[PBEsol] orthorhombic CsAuO [Cmcm, #63]: effective mass of electrons = 1.03 m_0
[PBEsol] rhombohedral InGa4Sb5 [R3m, #160], [0001] axis strained uniaxially by -0.5%: volume per atom = 29.7 Å^3/atom
[PBEsol] alpha-sodium aluminate, +2.4% equibiaxial strain in (0001), other strain components zero: calculated E_gap = 4.15 eV
[PBEsol] tetragonal PbSnHf2O6 [P4/mmm, #123], 6 GPa: volume change = -3.038 %
[PBE] hexagonal lanthanum oxide, [0001] axis strained uniaxially by +2%: cell parameter a = 3.919 Å, lattice parameter c = 6.306 Å, theoretical density = 6.451 g/cm3, mean nearest-neighbor separation = 2.440 Å, minimum distance from La to its nearest neighbors = 2.362 Å, largest La–ligand distance in the first coordination shell = 2.752 Å [experimental value: unstrained La2O3 (P-3m1): density = 6500 kg/m³; unstrained La2O3 (hexagonal, P-3m1): a = 3.94, c = 6.13 Å]
[PBE] triclinic SnSiGe2O8 [P-1, #2], (001) biaxial strain, ε = +0.5%: harmonic average of the effective mass of holes over crystal directions = 1.417 m_0, strain-induced change in total energy = 0.484 meV atom⁻¹, avg. in-plane stress (+ = tension) = 1.815 GPa
[PBE] rhombohedral Zn2TiGeO6 [R3, #146] (remark: doubtful): harmonic average of the effective mass of holes over crystal directions = 1.269 m_0
[LDA] ZrMn2 Laves phase, in the ferromagnetic phase: density of states within about 0.4 eV of the Fermi energy = 1.374 states/eV per atom, maximum local spin moment = 0.001 μB
[PBEsol] rhombohedral copper antimony ditelluride [R-3m, #166]: formation energy from the elements = -0.01 eV/atom
[PET-MAD-S 1.6+D3(BJ) (machine-learned potential)] tetragonal Zn7S5Se2 [I-4m2, #119]: G_Hill = 32.91 GPa, isotropic Young's modulus in the Voigt–Reuss–Hill (VRH) scheme = 85.90 GPa, elastic stiffness constant C11 = 126.4 GPa, elastic stiffness constant C12 = 34.19 GPa, elastic stiffness constant C13 = 60.18 GPa, elastic stiffness constant C33 = 99.56 GPa
[PBE] monoclinic YSc2N3 [C2/m, #12], (001) biaxial strain, ε = +1.5%: largest Y–ligand distance in the first coordination shell = 2.401 Å, out-of-plane strain normal to (001) = -0.665 %
[PBEsol] orthorhombic silica [Fddd, #70], (001) biaxial strain, ε = -0.5%: harmonic average of the effective mass of holes over crystal directions = 2.365 m_0, strain-induced change in total energy = 0.361 meV atom⁻¹, avg. in-plane stress (+ = tension) = -0.658 GPa